Calculated properties

HfGe₅N₈ in I4̄ was studied in DFT-r2SCAN, where its electron band mass equals 0.24 m0. TiZrHfS₆ in P312 was studied in optB88-vdW, where its electron band mass equals 0.64 m0. Within WC, YLiS₂ in P3̄m1 is found to have an electron band mass of 0.56 m0. Within mBJ, TiHfMg₂N₄ in P2/m is found to have an electron band mass of 0.56 m0. Within LDA (VWN), BiRbSe₂ in R3̄m is found to have an electron band mass of 0.16 m0. Within DFT (LDA), Al₂GaYN₄ in Cm is found to have an electron band mass of 0.25 m0. Within DFT-r2SCAN, Li₂RbCsSe₂ in P4mm is found to have an electron band mass of 0.30 m0. MoLaN₃ in Pmc2₁ was studied in r²SCAN-L, where its electron band mass equals 1.05 m0. InPtTa in F4̄3m was studied in MS2, where its electron band mass equals 0.33 m0. Within mBJ, Hf₂N₂S in P6₃/mmc is found to have an electron band mass of 0.46 m0. Within DFT (LDA), In₂Sr₂O₅ in P4/mmm (remark: doubtful: the gap is so narrow that the bands may be inverted) is found to have an electron band mass of 0.18 m0. SrCaSe6 in P-4 was studied in DFT-r2SCAN, where its electron band mass equals 0.60 m0.